DFT-PBEsol run on MnNbSn2 [P2_1, #4] finished: calculated band gap E_g = 0.00 eV
PBE+U run on Mn3FeCu3O8 [P-1, #2] finished: enthalpy of formation = -1.46 eV/atom
DFT (r2SCAN) run on NiClBr, sheet finished: net spin moment = 0.67 μ_B/atom
DFT (LDA) run on Sc2GeSb2Se7 [P-3m1, #164], -1.5% biaxial strain in the (0001) plane finished: electron band mass = 0.69 m_0